According to r2SCAN+rVV10, V₂UO₈ (space group Pban) has a magnetic moment per atom of 0.00 μ_B/atom.
According to r2SCAN meta-GGA, Os₄ThCeB₄ (space group F222) has an enthalpy of formation of -0.56 eV per atom.
According to r2SCAN+rVV10, HgTeO₄ (space group P2/c) has a volume per atom of 13.9 Å³/atom.
At the GW (G0W0 from PBE) level, HfRb₂Se₃ (space group C2/c) (start: PBE) shows a calculated band gap of 2.95 eV.
According to a learned potential, on a structure that the potential relaxed and DFT didn't, PdBeP (space group P4/nmm) has a volume after relaxation with a machine-learning interatomic potential instead of DFT of 13.23 Å³/atom, a ΔEf with both energy and relaxation from an ML potential instead of DFT of -0.239 eV per atom and a machine-learned force field energy above the hull of competing phases (MLFF-optimised geometry, not optimised by DFT) of 303 meV atom⁻¹.
According to r2SCAN meta-GGA, AgSb2 (space group Pa-3) has a magnetic moment per atom of 0.00 μ_B/atom.
At the isotropic Eliashberg theory in PBEsol level, Zr₂AsP (space group R3̄m) shows a superconducting critical temperature Tc from the isotropic Eliashberg equations of 0.8 K.
According to a calculation of effective masses (r2SCAN on HSE06's structure, without spin-orbit coupling), AgLi₃S₂ (space group Ibam) has an average effective mass of holes with the r²SCAN functional of 0.63 m_0, a m*_DOS,e of 0.72 m_0, a lightest principal electron mass of 0.42 m_0, a largest principal value of the conduction-band effective mass tensor of 0.48 m_0, a vertical energy gap from the conduction band edge to the next band up of 0.39 eV and a hole density-of-states effective mass of 0.67 m_0.
At the r2SCAN meta-GGA level, PdLi₂H₄ (space group Cmce) shows a ρ of 3.20 g/cm3, a decomposition energy (negative if stable) of 4 meV atom⁻¹ and an E_coh per atom of 2.72 eV per atom.
At the r2SCAN+rVV10 level, LuSc2Tc (space group P4/mmm) shows a calculated band gap of 0.00 eV.
According to RPBE, Li2PbBi (space group Fm-3m) (compare: mixture) has a V0 (RPBE) of 24.30 Å³/atom and an energy of formation E_f at the RPBE level of -0.327 eV per atom.
At the r2SCAN meta-GGA level, Tl2SnCl6 (space group Fm-3m) (temperature: 600, doping: 21) shows a maximum n-type power factor along the best axis at 600 K (τ = 10 fs) of 7.3 μW/(cm K²), a conductivity mass for p-type doping of 10²¹ cm⁻³ at 600 K of 1.96 m_0, a p-type Fermi surface complexity factor Nv*K* (10²¹ cm⁻³, 600 K) of 4.7 and a (S²σ)_max for hole doping along the highest-PF axis (CRTA, τ = 10 fs, T = 600 K) of 67.0 μW/(cm K²).
At the r2SCAN+rVV10 level, SrPd2As2 (space group P4/mmm) shows a main component Vzz of the arsenic EFG tensor of 16.83 10²¹ V/m², an asymmetry parameter of the electric field gradient at the arsenic site of 0.00, an As-75 NQR line position of 63.3 MHz and an arsenic-75 nuclear quadrupole coupling of 126.6 MHz.
At the DFT (PBEsol) level, BaSr3Cu8O16 (space group Cmmm) shows a calculated band gap of 0.40 eV.
At the r2SCAN meta-GGA level, H₃O₅LiS (space group R3) shows a ρ of 1.71 g/cm3 and an E_coh per atom of 4.01 eV per atom.
As measured, CsF (Fm-3m) has a refractive index of 1.484 (at 589 nm). According to r2SCAN with independent particles and r2SCAN's gap, at long wavelengths, rock-salt CsF (space group Fm3̄m) (gap: own, wavelength: 589, thickness: 500) has a static refractive index in the independent-particle approximation of 1.56 and a long-wavelength birefringence in the independent-particle approximation of 0.000.